Calculated properties

α-cristobalite SiO2(101) with 4.9 single silanols per nm², adsorbed product of the step O-H* + YCp3 → O-Y(C5H5)2* + CpH, coverage 0.61 per nm² by r²SCAN on r²SCAN+rVV10 geometries (remark: the product may have lower forms) → vacuum level (VL) shift due to the adsorbate, referenced to the adsorbate-free surface -0.03 eV